Calculated properties

We ran HSE06 hybrid DFT on trigonal Hf₂Ta₂CN₃ (space group P-3m1, No. 164) (remark: doubtful: it includes the strain energy of another functional's geometry) and found that its enthalpy of formation is -1.3 eV per atom.
We ran r2SCAN meta-GGA on trigonal Ru₂Rh₃Co₅ (space group P3m1, No. 156) and found that its enthalpy of formation is 0.1 eV per atom.
We ran PET-MAD-S 1.6 (machine-learned potential) on trigonal Rh₂Pt₇ (space group P-31m, No. 162) and found that its enthalpy of formation is 0.0 eV per atom.
When tetragonal Sc₅Sb₄Se (space group I4/m, No. 87) is calculated with PET-OMat-S (machine-learned potential), the enthalpy of formation is -1.1 eV per atom.
When a two-dimensional crystal of monoclinic InGa₅Te₃Se₃ (space group Cm, No. 8) (layer count 1) is calculated with r2SCAN+D3(BJ)+SOC (remark: doubtful: it includes the strain energy of another functional's geometry), the enthalpy of formation is -0.5 eV per atom.
We ran PET-OMat-S (machine-learned potential) on cubic AgNi₄Sn (space group F-43m, No. 216) and found that its enthalpy of formation is 0.0 eV per atom.
When Mg5Zn (space group P-6m2) is calculated with r2SCAN meta-GGA, the enthalpy of formation is 0.0 eV per atom.
We ran r2SCAN+rVV10 on trigonal Li₂Mn₂TiSe₆ (space group P-31m, No. 162) (remark: doubtful: it includes the strain energy of another functional's geometry) and found that its enthalpy of formation is -1.1 eV per atom.